* CaRh in Cmcm: r2SCAN ΔEf -0.3 eV atom⁻¹